First-principles data

| Compound | Symmetry | Case | Theory | Remark | Result |
|---|---|---|---|---|---|
| gaseous SnCl2⁻ | - | doublet, anion of: tin dichloride | ωB97X-D3(BJ) | - | harmonic normal-mode frequency no. 1 of 3 counted from the lowest 99 cm-1; harmonic normal-mode frequency no. 2 of 3 counted from the lowest 267 cm-1; harmonic normal-mode frequency no. 3 of 3 counted from the lowest 290 cm-1 |
| amorphous InGaZnO4 | - | O atom (neighbours Ga at 1.80 Å (which has 4 O), Zn at 1.86 Å (4 O), In at 2.18 Å (6 O); 2.37 Å from the defect) at interstitial H (charge 0; as H on metal; nearest metals Zn at 1.9 Å, In at 2.7 Å, Ga at 2.9 Å, Ga at 3.2 Å and In at 3.2 Å) | LAK on r2SCAN geometries | a learned potential made the glass; the structure isn't a minimum in HSE06; this form is never the stable one in HSE06 | A_iso(¹⁷O) -46.3 MHz; ¹⁷O HFC tensor principal value of least magnitude -21.4 MHz; ¹⁷O HFC tensor principal value of intermediate magnitude -21.7 MHz; principal value of A(¹⁷O) with the largest magnitude -95.6 MHz |
| amorphous oxide with a metal composition of In:Ga:Zn = 3:1:2 | - | O atom (bonded to 3 In and 1 Zn; 3.09 Å from the defect) at interstitial H (charge -1; as H on metal; nearest metals Ga at 1.6 Å, In at 2.2 Å, Zn at 3.2 Å, Zn at 3.3 Å and Zn at 3.3 Å) | HSE06 on r2SCAN geometries | such values missed their lab check; a learned potential made the glass; usually not the lowest form at this charge; the sign means little, as η is near 1 | ¹⁷O quadrupolar coupling constant C_Q 1.61 MHz |
| amorphous Ga₂O₃ (a-Ga₂O₃) | - | Ga atom (neighbours O at 1.86, 1.88, 1.91, 1.99 and 2.06 Å; nearest metal Ga at 2.95 Å; 4.65 Å from the defect) at an O vacancy (charge +1; the missing O was bonded to 3 Ga; nearest metals Ga at 1.7 Å, Ga at 2.0 Å, Ga at 2.3 Å, Ga at 3.3 Å and Ga at 3.3 Å) | DFT-r2SCAN | a learned potential made the glass; this form is never the stable one in HSE06 | s-projected atomic spin population (PAW sphere) 0.003 electrons; α minus β p-electron population in the atom's PAW sphere 0.003 electrons; d component of the site-projected spin magnetisation (PAW sphere) 0.001 electrons |
| Mo3Si | Pm-3n | off-center O on Mo's site | RPBE + defect scattering theory | not checked against measurements | residual resistivity per atomic percent in the dilute limit 24.2 μΩ cm per at.% |
| Ag at the Σ5 (210)[001] symmetric tilt grain boundary in fcc Ir | - | substitutional solute on the Ir site, 3.03 atoms nm⁻² | r2SCAN + Landauer transport | this method missed its lab check on pure metals' clean boundaries; may not be converged | segregation-induced change in GB specific resistance 0.141 fΩ m²; AR 0.596 fΩ m²; average reflection probability R 55.0 %; area-normalized Landauer conductance 0.9222 ×10¹⁵ S/m² |
| isolated neutral Sb–Ta diatomic system | - | most stable electronic state found, E = 0 for the dissociated atoms | scalar-relativistic PBE0 | not checked against measurements; lacks spin-orbit coupling, which matters here | pair interaction energy at an interatomic distance of 1.1 Å 186.3 eV; pair interaction energy at an interatomic distance of 1.2 Å 122.7 eV; pair interaction energy at an interatomic distance of 1.3 Å 81.16 eV; pair interaction energy at an interatomic distance of 1.4 Å 53.50 eV; pair interaction energy at an interatomic distance of 1.5 Å 35.28 eV; pair interaction energy at an interatomic distance of 1.6 Å 23.07 eV |
| gas-phase dissociative ionization e⁻ + ZrCl3(OPh) → ZrCl3⁺ + OPh + 2 e⁻ | - | - | ωB97M-V//ωB97X-D3(BJ) | not checked against measurements | thermodynamic threshold (T = 0 K) 12.07 eV |
| Al(CH3C(O)CHC(O)CH3)I2 adsorbed at the Al/Ir-terminated (110) face of IrAl | - | acac: acetylacetonate | detailed balance with unit sticking on rev-vdW-DF2 | this method missed its lab check on binding energies; some starts fell apart, so it may be short-lived | log10 k_des (s⁻¹) at 200 °C -5.3; log10 k_des (s⁻¹) at 300 °C -0.8; log10 k_des (s⁻¹) at 400 °C 2.3 |
| Pca2₁ HfO₂ | - | (001) film, equibiaxial strain -2%, single domain, long axis labelled 1, polarization axis labelled 3 with its sense taken from the fluorite parent | DFT (LDA) | not checked against measurements | clamped-film piezoelectric coefficient d33,f along the film normal -2.09 pm/V |
| non-crystalline Al₂O₃ layer over a non-crystalline InGaZnO₄ underlayer | - | O atom (bonded to 1 H at 0.99 Å, 1 Zn at 2.04 Å and 2 In at 2.22 to 2.30 Å; bonded to the added H; 2.9 Å into the amorphous InGaZnO4 from the interface) at an O vacancy with added NH (charge +2; 1.4 Å into the amorphous InGaZnO4 from the interface) in a stack | r2SCAN ΔSCF on HSE06 geometries | atoms' shifts narrowly missed their lab check; one small model of the interface; includes a wider rearrangement of the stack; the passivant doesn't stay bonded at the defect | core-level shift (CLS) of O 1s from its mean binding energy inside the pristine (defect-free) amorphous InGaZnO₄ 1.49 eV |
| amorphous oxide with a metal composition of In:Ga:Zn = 1:3:6 | - | Ga atom (bonded to 4 O; 3.27 Å from the defect) at interstitial H (charge -1; as H on metal; nearest metals Ga at 1.6 Å, Zn at 2.1 Å, In at 2.7 Å, Zn at 3.2 Å and Ga at 3.3 Å) | DFT-r2SCAN | not checked against measurements; a learned potential made the glass; usually not the lowest form at this charge; includes a lasting rearrangement of the glass; without the cell's charged background, about 0.2 eV higher per unit of positive charge; with the core hole its sign may differ | initial-state Ga 1s core-level binding energy shift relative to the Ga average in the defect-free film -0.15 eV; Ga 1s binding energy shift without final-state effects, relative to the same atom in the absence of the defect -0.01 eV |
| copper | #225 | cleavage fracture on a (111) plane decorated with Te_Cu substitutional defects, Te coverage 4.52 atoms nm⁻² or 1 per 4 primitive 1×1 cells, no net cell charge, cleavage through a 2.06 Å interlayer gap | RPBE on rescaled r2SCAN geometries | the same calculation in r2SCAN missed its lab check | segregation energy per Te atom from the bulk to the relaxed fracture surface (negative for an embrittler) -2.29 eV; relative change in relaxed work of separation with respect to the pure crystal -70.5 % |
| boron nitride | #216 | interstitial C atom (Cᵢ) | DD-RSH-CAM | a lower state may be missing; this method missed its lab check | (-/2-) level relative to the valence band maximum 5.96 eV; (-/2-) level's depth below the conduction band minimum 0.58 eV |
| elementary step SiHCl₂* + * → SiHCl* + Cl* on TaSi₂(10-12) with Si termination | - | - | harmonic transition-state theory on r2SCAN+rVV10//rev-vdW-DF2 | the same calculation in rev-vdW-DF2 missed its lab check on barriers | log10 k_fwd (s⁻¹) at 200 °C 9.4; log10 k_fwd (s⁻¹) at 300 °C 10.0; log10 k_fwd (s⁻¹) at 400 °C 10.3; log10 of the site-normalized backward rate constant in s⁻¹ at unit coverages, 300 °C 4.8 |
| splitting of a free TiF₂(OH) molecule into neutral TiF(OH) and F fragments | - | - | B2GP-PLYP-D3(BJ)//ωB97X-D3(BJ) | not checked against measurements | bond strength (BDE, 0 K) 6.32 eV |
| indium phosphide | - | defect pair of an In vacancy defect and N substituting for P (v_In–N_P), ground-state configuration in each charge state | DD-r2SCAN | - | (2-/3-) level relative to the valence band maximum 0.92 eV; ∂(ε(-2/-3) − E_VBM)/∂P -22 meV/GPa; pressure dependence of the (-2/-3) level depth below EC, d(EC − ET)/dP 110 meV/GPa |
| gas-phase reaction V(O)Et3 → V(O)Et2 + Et | - | - | a collision-limit estimate on ωB97M(2)//PBE0-D3(BJ) | not checked against measurements | log10 of the upper limit to the high-pressure-limit rate constant (s⁻¹) at 200 °C -5.3; log10 of the upper limit to the high-pressure-limit rate constant (s⁻¹) at 300 °C -1.1; log10 of the upper limit to the high-pressure-limit rate constant (s⁻¹) at 400 °C 1.8 |
| α-quartz SiO2 | P3221 | C on Si's site next to P on Si's site, charge 0, spin 1/2, about C1 symmetry, nucleus: O with 1 C at 1.35 Å and 1 Si at 1.62 Å, 1.35 Å from the atom with the most spin | DFT-HSE06 | this charge is never the stable one | net p-electron spin within the atom's projector augmented-wave sphere 0.060 electrons |
| splitting of a free SiF₃(NH₃) molecule into neutral SiF₂(NH₃) and F fragments | - | - | B2GP-PLYP-D3(BJ)//ωB97X-D3(BJ) | not checked against measurements | bond strength (BDE, 0 K) 4.28 eV |
| the gas-phase dissociative electron attachment e⁻ + SnH2(OMe) → SnH2 + OCH3⁻ | - | - | r2SCAN-D4//ωB97X-D3(BJ) | not checked against measurements | thermodynamic threshold (T = 0 K) 0.81 eV |
| ZrAl | #63 | Zr–vacancy pair on the Al sublattice | DFT-r2SCAN | this method missed its lab check on diffusion in compounds; uses lower magnetic states in which it wasn't relaxed | effective formation energy at 300 °C and exact stoichiometry 3.19 eV |
| amorphous oxide with a metal composition of In:Ga:Zn = 3:2:1 | - | O atom (bonded to 1 In and 2 Ga; 3.64 Å from the defect) at interstitial H (charge -1; as a hydroxyl; nearest metals Zn at 2.3 Å, Ga at 2.5 Å, In at 2.7 Å, In at 2.7 Å and In at 2.7 Å) | DFT-r2SCAN | not checked against measurements; a learned potential made the glass; it may ionize in a larger cell; metals trap two of the electrons, and in HSE06 such forms are almost never as stable as charge +1; includes a lasting rearrangement of the glass; without the cell's charged background, about 0.2 eV higher per unit of positive charge; with the core hole its sign may differ | initial-state O 1s core-level binding energy shift relative to the O average in the defect-free film -0.13 eV; O 1s binding energy shift without final-state effects, relative to the same atom in the absence of the defect 0.03 eV |
| Ti(C₂H₅)F₃* dissociation to TiF₃* + C₂H₅* on Al₃Ti(110)-Al | - | - | r2SCAN+rVV10//rev-vdW-DF2 | this method puts whole depositions too far uphill; may include the slab's own magnetism | surface reaction energy ΔE, each adsorbate in its own cell 0.60 eV |
| MoO2(acac)2 adsorbed on Mo(110) precovered with 24.0 B per nm² | - | 1.75 nm² cell, acac: acetylacetonate | r2SCAN+rVV10//rev-vdW-DF2 | the same calculation in rev-vdW-DF2 missed its lab check on clean surfaces; a ligand has nearly left the adsorbed molecule; the search may have missed a lower arrangement of the layer | adsorption energy (negative values indicate binding) -3.20 eV |
| clean Al0.5Ga0.5As(110) | - | reaction Ga(CH3)3(g) → Ga(CH3)2* + CH3* (dissociative adsorption; Ga(CH3)2 goes to the As atom and CH3 to the Ga atom) at two bonded surface atoms (bare Ga and bare As), 1.36 nm² cell | HSE06-D3(BJ)//r2SCAN+rVV10 | not checked against measurements; one random arrangement of the alloy | energy of reaction, from isolated reactants to product -1.63 eV |
| silicon | - | defect pair of a substitutional C atom and a substitutional Al atom (C_Si–Al_Si), charge -1, C3v symmetry, atom: the defect's Al, with 1 C and 3 Si as neighbours | DFT-r2SCAN | - | largest eigenvalue of the on-site force-constant matrix (all other atoms held fixed) 11.6 eV/Å²; second-largest eigenvalue of the single-atom Hessian (all other atoms frozen) 10.3 eV/Å²; smallest eigenvalue of the on-site force-constant matrix with all other atoms held fixed 10.1 eV/Å² |
| gas-phase reaction La(OtBu)3 + NH3 → La(NH2)(OtBu)2 + tBuOH | - | - | PBE0-D3(BJ) | - | modulus of the imaginary harmonic frequency of the transition structure 381 cm-1; length of the N-H bond being cleaved at the first-order saddle point 1.478 Å; length of the La-O bond being cleaved at the first-order saddle point 2.484 Å; interatomic distance between oxygen and hydrogen in the transition state, for the bond that forms 1.103 Å; interatomic distance between lanthanum and nitrogen in the transition state, for the bond that forms 2.478 Å |
| V_N near the Si₄O₅N₂/Si(001) interface | - | d = 0.1 Å from interface 2 into a-Si₄O₅N₂, local coordination 3 × Si | TASK | one site in one model; shallow levels aren't counted; the defect moves or rebonds away from this site; includes a wider rearrangement of the stack | charge state of lowest formation energy with EF at the silicon valence band edge 1 e; thermodynamically stable charge state for EF at the Si CBM -1 e |
| amorphous oxide with a metal composition of In:Ga:Zn = 3:1:1 | - | O atom (bonded to 3 In and 1 Ga; 3.31 Å from the defect) at interstitial H (charge -1; as a hydroxyl; nearest metals In at 2.7 Å, In at 2.7 Å, In at 2.9 Å, In at 3.0 Å and Ga at 3.0 Å) | HSE06 on r2SCAN geometries | such values missed their lab check; a learned potential made the glass; metals trap two of the electrons, and in HSE06 such forms are almost never as stable as charge +1 | ¹⁷O quadrupolar coupling constant C_Q -1.51 MHz |
| tantalum | #229 | vacancy-mediated jump of one V solute atom into an adjacent vacant Ta site, jump distance 2.86 Å, fractional displacement (0.5, 0.5, 0.5) | RPBE | not checked against measurements; not relaxed in its magnetic state | activation barrier for the jump 0.60 eV |
| gaseous FeBr2(CO)2⁻ | - | quartet, anion of: dibromodicarbonyliron | ωB97X-D3(BJ) | - | Hirshfeld atomic charge of Fe 0.03 e; Hirshfeld partial charge on each bromine atom -0.44 e; stockholder (Hirshfeld) charge on each carbon monoxide ligand -0.07 e; Hirshfeld atomic spin population of iron 2.98; integrated spin density on each Br atom (Hirshfeld partitioning) 0.10; Hirshfeld spin population on each CO ligand -0.09 |